According to transition-state theory on rev-vdW-DF2//r2SCAN+rVV10, the reaction tBuCOOH → C5H9O2* + H* (by C-H scission; tBuCOOH = pivalic acid) on clean (111) facet of Cu (surface cell area 0.88 nm², p = 10 Pa) (remark: this method missed its lab check on sticking probabilities; assumes that the H is carried off; with estimated vibrations) has a lg(r_net / s⁻¹) per site, competing pathways excluded, T = 150 °C of -11.4, a lg(r_net / s⁻¹) per site, competing pathways excluded, T = 250 °C of -9.2, a lg(r_net / s⁻¹) per site, competing pathways excluded, T = 350 °C of -7.7 and a lg(r_net / s⁻¹) per site, competing pathways excluded, T = 450 °C of -6.5.

According to rev-vdW-DF2, solid In(Me)3 (molecular crystal, SG P42/n, 8 f.u./primitive cell) (remark: this method missed its lab check on differences between like compounds; the crystal has an imaginary mode; this functional's sublimation energies depend on the pseudopotentials) has an electronic energy change on sublimation (no vibrational terms) of 68.9 kJ mol⁻¹, an enthalpy change on sublimation at 298 K of 60.9 kJ mol⁻¹, an E_coh (relative to isolated molecules at the in-crystal geometry) of 72.7 kJ mol⁻¹ and a monomer relaxation energy E(optimized) − E(crystal geometry) of -3.8 kJ mol⁻¹.

At the DFT (PBEsol) level, the Σ51 (551)[1-10] symmetric tilt grain boundary in rock-salt ZrN (remark: not checked against measurements) shows a grain-boundary energy, γGB of 2.116 J m⁻².

According to r2SCAN ΔSCF on r2SCAN+rVV10 geometries, a C atom (in C5H5; bonded to H and 2 C, and to 2 W of the surface) of the adsorbed product of the step RuCp2 → Ru(C5H5)* + C5H5* on bare W(110) (coverage 0.88 per nm²) (remark: its lab check passed, but had no case like this; the product may have lower forms) has a BE(C 1s) relative to the Fermi edge with single-line experimental calibration of 284.26 eV.